First-principles data

compound, space group, system, theory, result
Pd12PtCuVTa, Immm, -, PBEsol, polycrystalline longitudinal sound velocity 5.020 km s⁻¹; shear sound speed (polycrystalline) 2.482 km s⁻¹; Debye temperature from elastic constants 341.0 K
YB6 (1 1 0), Pm-3m, 11.5 Å thick film, r²SCAN+SOC, calculated VBM–CBM gap 0.00 eV
Ru2NpSi2 (1 0 0), I4/mmm, 4.1 Å thick film, r2SCAN, vacuum work function 4.53 eV
Zn2CuSr2Sb3, P63/mmc, "neutral native Zn interstitial (Zn(i)), 48 atoms per supercell, pure elements as reference", PBEsol, formation enthalpy 1.14 eV